Computed values

| compound | system | theory | remark | TS energy vs. gas-phase reactant [eV] |
|---|---|---|---|---|
| the reaction (CH3)3CNH2* → CH3C(CH2)(CH3)NH2* + H* on Mo(110) precovered with 3.6 PF3 per nm² | 1.12 nm² cell | r2SCAN+rVV10//rev-vdW-DF2 | the same calculation in rev-vdW-DF2 missed its lab check on clean surfaces' barriers; any barrier to entering the layer is left out | -1.23 |
| the reaction N2H4* → 2 NH2* on Ru(0001) precovered with 2.5 acac per nm² | 1.59 nm² cell, acac: acetylacetonate | r2SCAN+rVV10//rev-vdW-DF2 | the same calculation in rev-vdW-DF2 missed its lab check on clean surfaces' barriers; any barrier to entering the layer is left out | -1.62 |